{"formula": "CuIr", "sg": "P4/mmm, tetragonal", "case": "(110) surface plane, 3.8 Å film", "xc": "PBEsol", "workfunction [eV]": 5.3}